First-principles data

| Compound | Space group | Functional | Shortest distance from Hf to its first shell of neighbours [Å] | Longest distance from Hf to its first shell of neighbours [Å] |
|---|---|---|---|---|
| HfZr2N | C2 | r²SCAN | 2.236 | 2.237 |